First-principles data

Calculations on Hg2SnF3 (R-3m) with r²SCAN+rVV10 yield a lowest plasma energy E_p over electric-field directions of 0.53 eV, an α_sol (flat surface) of 42 %, a −ε′/ε″ (633 nm) of 1.91 and a R at 633 nm of 60 %.
Calculations on Ca₃SbF₄ (P4/mmm) with r²SCAN+rVV10 yield a lowest plasma energy E_p over electric-field directions of 0.02 eV, an α_sol (flat surface) of 46 %, a −ε′/ε″ (633 nm) of 1.55 and a R at 633 nm of 64 %.
With DFT (PBEsol), we obtain for ThTc₃C (Pm3̄m) (wavelength: 633, thickness: 10) a lowest plasma energy E_p over electric-field directions of 5.78 eV, a R at 633 nm of 43 %, a −ε′/ε″ (633 nm) of 0.00, a perceptual lightness L* of 73, a colour coordinate a* of -2 and a CIELAB yellow-blue coordinate b* of -2.
Calculations on AlB2-type BaGa₂ with r²SCAN+rVV10 yield a lowest plasma energy E_p over electric-field directions of 1.79 eV, an α_sol (flat surface) of 53 %, a −ε′/ε″ (633 nm) of 0.00, a R at 633 nm of 36 %, a daylight transmittance at a film thickness of 10 nm of 53 % and an absolute reflectance anisotropy between polarizations at 633 nm of 8 points.
With DFT (PBEsol), we obtain for Ca₂InN (Cmcm) (wavelength: 633, thickness: 10) a lowest plasma energy E_p over electric-field directions of 0.53 eV, a R at 633 nm of 47 %, a −ε′/ε″ (633 nm) of 0.00, a perceptual lightness L* of 72, a colour coordinate a* of 1 and a CIELAB yellow-blue coordinate b* of -2.
Calculations on B2 YRh (Pm3̄m) (wavelength: 1550, thickness: 10) with r2SCAN meta-GGA yield a lowest plasma energy E_p over electric-field directions of 4.71 eV, an E_p,mid/E_p,max of the three principal plasma energies of 1, a R at 1550 nm of 81 %, a −ε′/ε″ (1550 nm) of 0.92, a perceptual lightness L* of 72 and a colour coordinate a* of 7.
Calculations on Li₆Cd₅ (Ibam) (wavelength: 633, thickness: 10) with DFT (PBEsol) yield a lowest plasma energy E_p over electric-field directions of 4.15 eV, an E_p,mid/E_p,max of the three principal plasma energies of 0.90, a R at 633 nm of 80 %, a −ε′/ε″ (633 nm) of 1.67, a perceptual lightness L* of 91 and a colour coordinate a* of 0.00.
Calculations on Ba2ZnH2 (I4/mmm) with r²SCAN+rVV10 yield a lowest plasma energy E_p over electric-field directions of 1.95 eV, an α_sol (flat surface) of 60 %, a −ε′/ε″ (633 nm) of 0.00 and a R at 633 nm of 28 %.
With r2SCAN meta-GGA, we obtain for RaBaPt (R3m) (wavelength: 633, thickness: 10) a lowest plasma energy E_p over electric-field directions of 2.47 eV, an E_p,mid/E_p,max of the three principal plasma energies of 1, a R at 633 nm of 41 %, a −ε′/ε″ (633 nm) of 0.22, a perceptual lightness L* of 66 and a colour coordinate a* of -4.
With r²SCAN+rVV10, we obtain for KYI3 (P63/m) a lowest plasma energy E_p over electric-field directions of 0.46 eV and an α_sol (flat surface) of 79 %.
Calculations on half-Heusler LiAuSb with r2SCAN meta-GGA yield a lowest plasma energy E_p over electric-field directions of 6.34 eV, an α_sol (flat surface) of 35 %, a −ε′/ε″ (300 nm) of 0.00, a R at 300 nm of 37 % and a daylight transmittance at a film thickness of 10 nm of 74 %.
With DFT (PBEsol), we obtain for MgIn₂Te (I4/mmm) (wavelength: 633, thickness: 10) a lowest plasma energy E_p over electric-field directions of 4.54 eV, an E_p,mid/E_p,max of the three principal plasma energies of 1, a R at 633 nm of 64 %, a −ε′/ε″ (633 nm) of 0.17, a perceptual lightness L* of 81 and a colour coordinate a* of 6.
With DFT (PBE), we obtain for Sr₆PdPt (P312) (wavelength: 633, thickness: 10) a lowest plasma energy E_p over electric-field directions of 1.67 eV, a R at 633 nm of 60 %, a −ε′/ε″ (633 nm) of 0.86, a perceptual lightness L* of 79, a colour coordinate a* of -1 and a CIELAB yellow-blue coordinate b* of 15.
With DFT (PBEsol), we obtain for Au₂Zn₂Sb (I4/mmm) (wavelength: 633, thickness: 10) a lowest plasma energy E_p over electric-field directions of 4.74 eV, an E_p,mid/E_p,max of the three principal plasma energies of 1, a R at 633 nm of 70 %, a −ε′/ε″ (633 nm) of 0.56, a perceptual lightness L* of 86 and a colour coordinate a* of 1.
Calculations on AcGaO (I4₁/amd) with r²SCAN+rVV10 yield a lowest plasma energy E_p over electric-field directions of 0.13 eV, an α_sol (flat surface) of 59 %, a −ε′/ε″ (1064 nm) of 1.52, a R at 1064 nm of 67 %, a daylight transmittance at a film thickness of 10 nm of 52 % and an absolute reflectance anisotropy between polarizations at 1064 nm of 62 points.
Calculations on ZrNi2Al5 (I4/mmm) (wavelength: 633, thickness: 10) with r2SCAN meta-GGA yield a lowest plasma energy E_p over electric-field directions of 2.92 eV, an E_p,mid/E_p,max of the three principal plasma energies of 1, a R at 633 nm of 51 %, a −ε′/ε″ (633 nm) of 0.00, a perceptual lightness L* of 76 and a colour coordinate a* of 0.00.